We ran ωB97X-D3(BJ) on the reactant complex of the gas-phase protolysis Sc(Me-amd)Cp2 + HCl → ScCp2Cl + HMe-amd (singlet; HMe-amd: N,N'-dimethylacetamidine, Me-amd: N,N'-dimethylacetamidinate) and found that its scissile Sc–N bond distance is 2.20 Å, its Mayer bond order of the reaction's scissile Sc–N bond is 1.00, its scissile H–Cl bond distance is 1.36 Å, its Mayer bond order of the reaction's scissile H–Cl bond is 0.83, its Sc–Cl distance (bond formed in the reaction) is 4.44 Å and its scandium-chlorine bond order from Mayer analysis for the bond that the reaction forms is 0.03.

We ran ωB97X-D3(BJ) on the gas-phase protolysis Sc(Me-amd)Cp2 + N2H4 → Sc(NH2NH)Cp2 + HMe-amd (HMe-amd: N,N'-dimethylacetamidine, Me-amd: N,N'-dimethylacetamidinate) and found that its Sc–N internuclear separation for the new bond in the first-listed product is 2.07 Å, its Mayer bond index for the Sc-N bond formed in the first product is 1.40, its q_Sc (Hirshfeld, product 1) is 0.41 e, its new H–N bond length in the second product is 1.00 Å and its MBO(H–N) for the new bond in the second product is 0.97.

We ran ωB97X-D3(BJ) on the product complex of the gas-phase ligand exchange Sc(N(CH3)2)3 + AlCl3 → Sc(N(CH3)2)2Cl + Al(N(CH3)2)Cl2 (singlet) and found that its scissile Sc–N bond distance is 2.20 Å, its Mayer bond order of the reaction's scissile Sc–N bond is 0.49, its scissile Al–Cl bond distance is 4.78 Å, its Mayer bond order of the reaction's scissile Al–Cl bond is 0.00, its Sc–Cl distance (bond formed in the reaction) is 2.34 Å and its scandium-chlorine bond order from Mayer analysis for the bond that the reaction forms is 1.04.